Computed values

| Compound | Space group | Case | Theory | Remark | Result |
|---|---|---|---|---|---|
| α-cristobalite SiO₂(101) surface with 4.9 single silanols/nm² | - | etch step (*O)3Si(CH3) + HF(g) + H2O(g) → (*O)3SiF + CH4(g) + H2O(g) (HF replacing CH3, with H2O as the proton's relay), supercell cross-section 1.63 nm² | transition-state theory on rev-vdW-DF2//r2SCAN+rVV10 | r2SCAN+rVV10 missed its lab check on barriers; a higher saddle may lie on the way; a lower path may exist; other bonds change too | common logarithm of the rate coefficient in s⁻¹ for crossing the barrier from the adsorbed state at 25 °C -23.2; common logarithm of the rate coefficient in s⁻¹ for crossing the barrier from the adsorbed state at 250 °C -8.3; common logarithm of the rate coefficient in s⁻¹ for crossing the barrier from the adsorbed state at 600 °C -0.3 |
| clean a-Al₂O₃ slab | - | surface O atom (bonded to 2 Al, and to Si of the adsorbate; 0.1 Å above the adsorbate-free surface's top heavy atom) beside reacted SiH2Cl2 (split into ClH2Si (on O) and Cl (on Al)), areal coverage of 0.90 per square nanometer | r2SCAN ΔSCF on r2SCAN+rVV10 geometries | its lab check passed, but had no case like this; one small patch, and a learned potential made the glass; other products may be lower | binding energy Eb of the oxygen 1s level with respect to the vacuum level of the surface without adsorbates (calibrated to one measured line) 538.17 eV; O 1s CLS relative to the substrate component 1.30 eV; O 1s XPS shift due to initial-state effects, measured from the substrate's own peak 1.13 eV; relaxation contribution to the O 1s chemical shift with respect to the substrate peak 0.17 eV |
| monoclinic hafnium dioxide | - | aluminum-aluminum pair (Al_Hf–Al_Hf), total magnetization (μB): 1 for q = -1, 0 for q = -2, metastable minimum for q = -2 | HISS | one charge is never the lowest (negative U); one vibration describes it poorly; the carrier changes its orbital on the way; such barriers missed their lab check, and real ones can be far lower | Marcus barrier for electron capture in charge state -1 1.18 eV |
| short-circuited capacitor of tetragonal P4mm PbZr₀.₅Ti₀.₅O₃(001) with O-terminated RuO₂(101) electrodes | - | 11 cation planes thick, ending in (Zr,Ti)O2, ordered alloy, rutile RuO2 strained to fit the film, abrupt single-domain model, at the interface that the polarization points toward | r2SCAN+rVV10 | not checked against measurements; the electrode is strained by up to 5.5%; an electrode reconstructed; the film reconstructed here | interface distance d from the film's terminal cations to the electrode's first atomic layer 1.64 Å; interface-plane rumpling on the electrode side 0.22 Å; net charge of the nearer electrode half by Bader partitioning, normalised to interface area -2.30 e/nm²; mean O Bader charge (outermost O sites of the film) -1.23 e; greatest out-of-plane protrusion of the film's O atoms past its interfacial cation layer 0.41 Å |
| single Ta atom on free-standing ML 1H-MoSe₂ with a pair of nearest-neighbour vacant Se columns | - | - | r2SCAN+rVV10 | this method missed its lab check | energy at the penetration transition state, referenced to the free atom -6.81 eV; relative energy of the pass-through transition state (zero: Ta atom in its bulk) 1.50 eV; energy at the top of the pass-through path measured from the adatom state on the pristine monolayer -4.30 eV |
| In-Ga-O in the amorphous phase (In:Ga at. ratio 1:1) | - | O atom (bonded to 3 Ga; 1.66 Å from the defect) at interstitial H (charge -1; as a hydroxyl; nearest metals Ga at 2.4 Å, In at 2.5 Å, In at 2.6 Å, Ga at 2.6 Å and Ga at 2.8 Å) | DFT-r2SCAN | such values missed their lab check; a learned potential made the glass; it may ionize in a larger cell; metals trap two of the electrons, and in HSE06 such forms are almost never as stable as charge +1; includes a lasting rearrangement of the glass | ¹⁷O quadrupole coupling C_Q (eQV_zz/h) 4.80 MHz; ηQ 0.78 |
| moly disilicide (MoSi₂) | I4/mmm | Fe solute, chemical potentials bounded by the elemental phases or spontaneous vacancy formation, competing compounds not considered | optB86b-vdW on r2SCAN geometries | the same calculation in r2SCAN missed its lab check; may not be converged with the cell's size; this route is in doubt | Mo-rich equilibrium activation enthalpy of diffusion via V_Mo, with its most stable site as the zero of energy 9.36 eV; activation energy for Mo-vacancy-mediated diffusion at equilibrium under Si-rich conditions, referenced to the most stable site 7.94 eV |
| periclase (magnesia) | - | scandium-vacancy pair (Sc_Mg–V_Mg), charge 0, spin 1/2, about Cs symmetry, nucleus: O with 5 Mg at 2.14 to 2.22 Å, with the most spin | DD-PBE0 on HSE06 geometries | HSE06, which gave the structure, may spread the hole too far | ¹⁷O Fermi contact term -53.3 MHz; ¹⁷O anisotropic HFCC A_aniso (A∥ = A_iso + 2A_aniso) -124 MHz; e²qQ/h for ¹⁷O -15.8 MHz; net unpaired spin inside the atomic Voronoi polyhedron 0.847 electrons |
| beta-Ga2O3 | C2/m | Br on O's site, charge +2, spin 1/2, on the O site with 3 Ga at a mean 1.91 Å, about C1 symmetry, nucleus: Ga with 5 O at 1.90 to 2.05 Å and 1 Br at 2.64 Å, 4.91 Å from the atom with the most spin | PBEsol on HSE06 geometries | this charge is never the stable one | e²qQ/h for ⁶⁹Ga 14.9 MHz; net unpaired spin inside the atomic Voronoi polyhedron 0.012 electrons |
| CuAu-ordered GaAlAs₂ | P4̄m2 | substitutional rhenium impurity at the aluminum site, chemically ordered alloy | DD-RSH-CAM | spin-orbit coupling matters here, and is left out; less sure for a partly filled d or f shell | transition level ε(+/0) measured from the VBM 0.58 eV; transition level ε(+/0) measured down from the CBM 1.44 eV; transition level ε(0/-) measured from the VBM 1.81 eV; transition level ε(0/-) measured down from the CBM 0.20 eV |
| H out-diffusion at the Al-terminated θ-CuAl₂(001) surface | - | adsorbed hydrogen at 9.6 atoms per nm² (7 per cell), only the most loosely bound atom below the surface, moving from its most favorable site between 2.15 and 5 Å deep to the most favorable one at most 2.15 Å deep | RPBE on rescaled rev-vdW-DF2 geometries | not checked against measurements; a lower minimum on the inner side makes the barrier from there higher; the saddle leads to a state with another adatom moved; not the effective barrier, as the route passes a lower minimum that would trap the atom | energy of the saddle point relative to the starting site, without zero-point energy 0.33 eV |
| gas-phase ligand exchange Ir(Me-amd)(CO)2 + SiH2Cl2 → IrCl(CO)2 + SiH2ClN(C(CH3)(NCH3))(CH3) | - | Me-amd: N,N'-dimethylacetamidinate | ωB97X-D3(BJ) | - | ΔS_rxn at 298 K and 1 bar 12.9 J/(mol K); ZPE contribution to the enthalpy of reaction 1.0 kJ mol⁻¹ |
| diamond cubic elemental silicon | Fd3̄m | carbon-indium pair (C_Si–In_Si), charge 0, spin 1/2, about Cs symmetry, nucleus: Si with 4 Si at 2.36 Å, 3.78 Å from the atom with the most spin, mean of 2 alike, the lower in isotropic coupling's size of 2 such | DFT-HSE06 | the cell is far too small for this state; the isotropic part lacks core polarization | weakest principal silicon-29 hyperfine coupling 0.18 MHz; middle principal silicon-29 HFC value by magnitude 0.24 MHz; largest-magnitude principal value of the ²⁹Si hyperfine tensor -6.72 MHz |
| Al(OH)₂(H₂O)–PH₂ + H₃O⁺(aq) (Al–P acid hydrolysis, AlP cluster model) | - | with 3 extra water molecules treated explicitly, 1 mol L⁻¹ etchant, via hydrolysis | LC-ωPBE-D3(BJ)/SMD//B3LYP-D4 | this method missed its lab check; the metal has fewer neighbors than in many solids, so may react far more easily than its film; the metal may hold too few waters; ωB97M-V's barriers on metals are below measured ones | activation free energy at 25 °C (largest rise from the reactants or any earlier minimum) 30.8 kJ mol⁻¹; base-10 logarithm of the per-bond Eyring rate in s⁻¹ at 25 °C and an etchant concentration of 1 mol L⁻¹ 7.4 |
| the aqueous equilibrium [WO3(H2SiO4)]²⁻ + H4SiO4 + H2O ⇌ [WO2(H2SiO4)(H3SiO4)(OH)(H2O)]²⁻ | - | ligand, in any protonation state: silicate | r2SCAN-D4/SMD//B3LYP-D4 with no outer waters | not checked against measurements, and ωB97M-V/SMD's mean absolute error on binding constants is 9.3 log units | logarithmic equilibrium constant log K at 25 °C 2.8 |
| disilicon dinitride oxide (Si₂N₂O) | Cmc2₁ | boron-nitrogen pair (B_Si–N_O), charge 0, spin 1, about C1 symmetry, nucleus: O with 2 Si at 1.62 to 1.63 Å, 4.86 Å from the atom with the most spin | r2SCAN on HSE06 geometries | - | e²qQ/h for ¹⁷O -5.16 MHz; net unpaired spin inside the atomic Voronoi polyhedron 0.006 electrons |